Simulation summary

Ca9Ge3N2 (space group P-3m1), (0001) facet, outermost layer Ge, subsurface 3 Ca / r²SCAN / mean tensile surface stress (τ_11 + τ_22)/2 0.4 N/m
Ni4ZrAs2 (space group P42/mnm), (100) facet, outermost layer As, subsurface Ni / r²SCAN / mean tensile surface stress (τ_11 + τ_22)/2 1.9 N/m
Sr2CaB2O6 (space group C2/m), (20-1) facet, outermost layer O, subsurface B / r²SCAN / mean tensile surface stress (τ_11 + τ_22)/2 1.4 N/m
Al12W (space group Im-3), (110) facet, outermost layer half a plane of Al, subsurface 2 Al and 2 Al / r²SCAN / mean tensile surface stress (τ_11 + τ_22)/2 -0.4 N/m
Zr2Sb (space group I4/mmm), (101) surface, ending in half a plane of Zr over Zr and Sb / r²SCAN / mean tensile surface stress (τ_11 + τ_22)/2 0.6 N/m
TiAg2BaS4 (space group I222), (001) facet, outermost layer Ag, subsurface 2 S / r²SCAN / mean tensile surface stress (τ_11 + τ_22)/2 0.9 N/m
PtBaAs2 (space group Cmcm), (110) facet, outermost layer Ba, subsurface As / r²SCAN / mean tensile surface stress (τ_11 + τ_22)/2 1.1 N/m
CrSmB4 (space group Pbam), (100) facet, outermost layer B, subsurface B and SmCrB / r²SCAN / mean tensile surface stress (τ_11 + τ_22)/2 1.0 N/m
BiPd2La2 (space group P4/mbm), (201) facet, outermost layer Pd, subsurface La / r²SCAN+rVV10 / mean tensile surface stress (τ_11 + τ_22)/2 1.1 N/m
GaNb3C (space group Cmcm), (010) facet, outermost layer Ga, subsurface 2 Nb / r²SCAN / mean tensile surface stress (τ_11 + τ_22)/2 1.5 N/m
SnPtNd (space group P-62m), (10-10) facet, outermost layer Nd, subsurface Pt / r²SCAN / mean tensile surface stress (τ_11 + τ_22)/2 1.3 N/m
Ba2Bi3 (space group Immm), (101) surface, ending in half a plane of Bi over Ba / r²SCAN+rVV10 / mean tensile surface stress (τ_11 + τ_22)/2 0.6 N/m